TiGe₇O₁₆ in Cmmm was studied in DFT-r2SCAN, where its a-axis lattice thermal conductivity at room temperature (r2SCAN, phonon BTE) equals 22.03 W/m·K, its phonon thermal conductivity along b at room temperature from r²SCAN Boltzmann transport calculations equals 20.17 W/m·K, its lattice thermal conductivity along the c axis at room temperature (BTE, r2SCAN) equals 43.92 W/m·K, its phonon mean free path at 50% cumulative lattice thermal conductivity at room temperature (BTE, r2SCAN) equals 57.3 nm, its isotope-pure κ_ph at room temperature, averaged over directions (BTE, r2SCAN) equals 29.73 W/m·K and its fractional four-phonon contribution to the inverse lifetime of heat-carrying phonons at room temperature from Boltzmann transport theory at the r2SCAN level equals 3.0 %.
Be6SiO8 in Pnma was studied in DFT-r2SCAN, where its a-axis lattice thermal conductivity at room temperature (r2SCAN, phonon BTE) equals 56.51 W/m·K, its phonon thermal conductivity along b at room temperature from r²SCAN Boltzmann transport calculations equals 79.27 W/m·K, its lattice thermal conductivity along the c axis at room temperature (BTE, r2SCAN) equals 106.99 W/m·K, its phonon mean free path at 50% cumulative lattice thermal conductivity at room temperature (BTE, r2SCAN) equals 147.2 nm, its isotope-pure κ_ph at room temperature, averaged over directions (BTE, r2SCAN) equals 82.98 W/m·K and its fractional four-phonon contribution to the inverse lifetime of heat-carrying phonons at room temperature from Boltzmann transport theory at the r2SCAN level equals 2.1 %.
CF-type calcium monoaluminate was studied in DFT-r2SCAN, where its a-axis lattice thermal conductivity at room temperature (r2SCAN, phonon BTE) equals 10.60 W/m·K, its phonon thermal conductivity along b at room temperature from r²SCAN Boltzmann transport calculations equals 22.20 W/m·K, its lattice thermal conductivity along the c axis at room temperature (BTE, r2SCAN) equals 9.70 W/m·K, its phonon mean free path at 50% cumulative lattice thermal conductivity at room temperature (BTE, r2SCAN) equals 19.9 nm, its isotope-pure κ_ph at room temperature, averaged over directions (BTE, r2SCAN) equals 14.33 W/m·K and its fractional four-phonon contribution to the inverse lifetime of heat-carrying phonons at room temperature from Boltzmann transport theory at the r2SCAN level equals 3.4 %.
ordered Hg₀.₅Zn₀.₅Te in Ibam was studied in r2SCAN+rVV10, where its a-axis lattice thermal conductivity at room temperature (r2SCAN, phonon BTE) equals 1.58 W/m·K, its phonon thermal conductivity along b at room temperature from r²SCAN Boltzmann transport calculations equals 0.59 W/m·K, its lattice thermal conductivity along the c axis at room temperature (BTE, r2SCAN) equals 1.63 W/m·K, its phonon mean free path at 50% cumulative lattice thermal conductivity at room temperature (BTE, r2SCAN) equals 17.2 nm, its isotope-pure κ_ph at room temperature, averaged over directions (BTE, r2SCAN) equals 1.28 W/m·K and its fractional four-phonon contribution to the inverse lifetime of heat-carrying phonons at room temperature from Boltzmann transport theory at the r2SCAN level equals 27.0 %.
Within r2SCAN+rVV10, ordered AlSb₀.₂₅As₀.₇₅ in P-43m is found to have an a-axis lattice thermal conductivity at room temperature (r2SCAN, phonon BTE) of 52.69 W/m·K, a phonon thermal conductivity along b at room temperature from r²SCAN Boltzmann transport calculations of 52.69 W/m·K, a lattice thermal conductivity along the c axis at room temperature (BTE, r2SCAN) of 52.69 W/m·K, a phonon mean free path at 50% cumulative lattice thermal conductivity at room temperature (BTE, r2SCAN) of 371.5 nm, an isotope-pure κ_ph at room temperature, averaged over directions (BTE, r2SCAN) of 53.57 W/m·K and a fractional four-phonon contribution to the inverse lifetime of heat-carrying phonons at room temperature from Boltzmann transport theory at the r2SCAN level of 16.6 %.
Within DFT-r2SCAN, YFe₃RhAs₁₂ in P2₁/m is found to have an a-axis lattice thermal conductivity at room temperature (r2SCAN, phonon BTE) of 1.74 W/m·K, a phonon thermal conductivity along b at room temperature from r²SCAN Boltzmann transport calculations of 1.95 W/m·K, a lattice thermal conductivity along the c axis at room temperature (BTE, r2SCAN) of 1.87 W/m·K, a phonon mean free path at 50% cumulative lattice thermal conductivity at room temperature (BTE, r2SCAN) of 4.9 nm, an isotope-pure κ_ph at room temperature, averaged over directions (BTE, r2SCAN) of 1.87 W/m·K and a fractional four-phonon contribution to the inverse lifetime of heat-carrying phonons at room temperature from Boltzmann transport theory at the r2SCAN level of 10.9 %.
AgScV2Te4 in P2/m was studied in DFT-r2SCAN (remark: without scattering by spins), where its a-axis lattice thermal conductivity at room temperature (r2SCAN, phonon BTE) equals 0.76 W/m·K, its phonon thermal conductivity along b at room temperature from r²SCAN Boltzmann transport calculations equals 1.13 W/m·K, its lattice thermal conductivity along the c axis at room temperature (BTE, r2SCAN) equals 0.92 W/m·K, its isotope-pure κ_ph at room temperature, averaged over directions (BTE, r2SCAN) equals 0.94 W/m·K and its lattice contribution to the thermal conductivity at room temperature, maximized over direction (Boltzmann equation, r2SCAN functional) equals 1.13 W/m·K.
LaIn3S6 in P21/m was studied in DFT-r2SCAN, where its a-axis lattice thermal conductivity at room temperature (r2SCAN, phonon BTE) equals 1.15 W/m·K, its phonon thermal conductivity along b at room temperature from r²SCAN Boltzmann transport calculations equals 1.79 W/m·K, its lattice thermal conductivity along the c axis at room temperature (BTE, r2SCAN) equals 0.83 W/m·K, its phonon mean free path at 50% cumulative lattice thermal conductivity at room temperature (BTE, r2SCAN) equals 16.8 nm, its isotope-pure κ_ph at room temperature, averaged over directions (BTE, r2SCAN) equals 1.29 W/m·K and its fractional four-phonon contribution to the inverse lifetime of heat-carrying phonons at room temperature from Boltzmann transport theory at the r2SCAN level equals 9.0 %.
CeCmO₄ in P4/nmm was studied in DFT-r2SCAN (remark: without scattering by electrons or spins), where its a-axis lattice thermal conductivity at room temperature (r2SCAN, phonon BTE) equals 10.79 W/m·K, its phonon thermal conductivity along b at room temperature from r²SCAN Boltzmann transport calculations equals 10.79 W/m·K, its lattice thermal conductivity along the c axis at room temperature (BTE, r2SCAN) equals 8.40 W/m·K, its isotope-pure κ_ph at room temperature, averaged over directions (BTE, r2SCAN) equals 10.00 W/m·K and its lattice contribution to the thermal conductivity at room temperature, maximized over direction (Boltzmann equation, r2SCAN functional) equals 10.79 W/m·K.
Within DFT-r2SCAN, lutetium hydride oxide in P2₁/c is found to have an a-axis lattice thermal conductivity at room temperature (r2SCAN, phonon BTE) of 14.71 W/m·K, a phonon thermal conductivity along b at room temperature from r²SCAN Boltzmann transport calculations of 26.36 W/m·K, a lattice thermal conductivity along the c axis at room temperature (BTE, r2SCAN) of 28.85 W/m·K, a phonon mean free path at 50% cumulative lattice thermal conductivity at room temperature (BTE, r2SCAN) of 100.3 nm, an isotope-pure κ_ph at room temperature, averaged over directions (BTE, r2SCAN) of 23.58 W/m·K and a fractional four-phonon contribution to the inverse lifetime of heat-carrying phonons at room temperature from Boltzmann transport theory at the r2SCAN level of 3.0 %.
Sn₅O₆ in P2₁/c was studied in r2SCAN+rVV10, where its a-axis lattice thermal conductivity at room temperature (r2SCAN, phonon BTE) equals 1.52 W/m·K, its phonon thermal conductivity along b at room temperature from r²SCAN Boltzmann transport calculations equals 4.82 W/m·K, its lattice thermal conductivity along the c axis at room temperature (BTE, r2SCAN) equals 6.40 W/m·K, its phonon mean free path at 50% cumulative lattice thermal conductivity at room temperature (BTE, r2SCAN) equals 42.4 nm, its isotope-pure κ_ph at room temperature, averaged over directions (BTE, r2SCAN) equals 4.31 W/m·K and its fractional four-phonon contribution to the inverse lifetime of heat-carrying phonons at room temperature from Boltzmann transport theory at the r2SCAN level equals 8.5 %.
Within DFT-r2SCAN, TiSn₇O₁₆ in Immm is found to have an a-axis lattice thermal conductivity at room temperature (r2SCAN, phonon BTE) of 23.98 W/m·K, a phonon thermal conductivity along b at room temperature from r²SCAN Boltzmann transport calculations of 21.74 W/m·K, a lattice thermal conductivity along the c axis at room temperature (BTE, r2SCAN) of 24.69 W/m·K, a phonon mean free path at 50% cumulative lattice thermal conductivity at room temperature (BTE, r2SCAN) of 75.0 nm, an isotope-pure κ_ph at room temperature, averaged over directions (BTE, r2SCAN) of 24.18 W/m·K and a fractional four-phonon contribution to the inverse lifetime of heat-carrying phonons at room temperature from Boltzmann transport theory at the r2SCAN level of 3.9 %.
X2-Y2SiO5 in C2/c was studied in DFT-r2SCAN, where its a-axis lattice thermal conductivity at room temperature (r2SCAN, phonon BTE) equals 3.68 W/m·K, its phonon thermal conductivity along b at room temperature from r²SCAN Boltzmann transport calculations equals 3.95 W/m·K, its lattice thermal conductivity along the c axis at room temperature (BTE, r2SCAN) equals 3.64 W/m·K, its phonon mean free path at 50% cumulative lattice thermal conductivity at room temperature (BTE, r2SCAN) equals 27.8 nm, its isotope-pure κ_ph at room temperature, averaged over directions (BTE, r2SCAN) equals 3.75 W/m·K and its fractional four-phonon contribution to the inverse lifetime of heat-carrying phonons at room temperature from Boltzmann transport theory at the r2SCAN level equals 7.3 %. In experiments on it, the thermal conductivity is 4.4 W/(m K) (monoclinic C2/c, single crystal, 303 K, undoped).
Within r2SCAN+rVV10, Y3NTe3 in P21/c is found to have an a-axis lattice thermal conductivity at room temperature (r2SCAN, phonon BTE) of 1.46 W/m·K, a phonon thermal conductivity along b at room temperature from r²SCAN Boltzmann transport calculations of 1.36 W/m·K, a lattice thermal conductivity along the c axis at room temperature (BTE, r2SCAN) of 1.66 W/m·K, a phonon mean free path at 50% cumulative lattice thermal conductivity at room temperature (BTE, r2SCAN) of 29.2 nm, an isotope-pure κ_ph at room temperature, averaged over directions (BTE, r2SCAN) of 1.47 W/m·K and a fractional four-phonon contribution to the inverse lifetime of heat-carrying phonons at room temperature from Boltzmann transport theory at the r2SCAN level of 4.3 %.
Mg₇Ge₂Bi₂ in R-3m was studied in DFT-r2SCAN, where its a-axis lattice thermal conductivity at room temperature (r2SCAN, phonon BTE) equals 2.13 W/m·K, its phonon thermal conductivity along b at room temperature from r²SCAN Boltzmann transport calculations equals 2.13 W/m·K, its lattice thermal conductivity along the c axis at room temperature (BTE, r2SCAN) equals 1.14 W/m·K, its phonon mean free path at 50% cumulative lattice thermal conductivity at room temperature (BTE, r2SCAN) equals 12.3 nm, its isotope-pure κ_ph at room temperature, averaged over directions (BTE, r2SCAN) equals 1.83 W/m·K and its fractional four-phonon contribution to the inverse lifetime of heat-carrying phonons at room temperature from Boltzmann transport theory at the r2SCAN level equals 15.0 %.
In3GaSb4 in I-42m was studied in r2SCAN+rVV10, where its a-axis lattice thermal conductivity at room temperature (r2SCAN, phonon BTE) equals 11.94 W/m·K, its phonon thermal conductivity along b at room temperature from r²SCAN Boltzmann transport calculations equals 11.94 W/m·K, its lattice thermal conductivity along the c axis at room temperature (BTE, r2SCAN) equals 10.81 W/m·K, its phonon mean free path at 50% cumulative lattice thermal conductivity at room temperature (BTE, r2SCAN) equals 253.8 nm, its isotope-pure κ_ph at room temperature, averaged over directions (BTE, r2SCAN) equals 11.62 W/m·K and its fractional four-phonon contribution to the inverse lifetime of heat-carrying phonons at room temperature from Boltzmann transport theory at the r2SCAN level equals 19.7 %.